Computed values

Calculations on the (110) surface of SiB12C2 (Cm) with r²SCAN (remark: may be polar) yield a γ_surf of 3.22 J/m2. With r²SCAN, we obtain for a (0 4 1) slab of Ga3 Ni2 Pt1 (No. 65) (treated as non-magnetic) a γ_surf of 1.53 J/m2. With r²SCAN, we obtain for the (201) surface of MgCd3GeS6 (Cc) a γ_surf of 0.46 J/m2. Calculations on the (010) surface of NaNbS6 (Cc) with r2SCAN+rVV10 yield a γ_surf of 0.32 J/m2.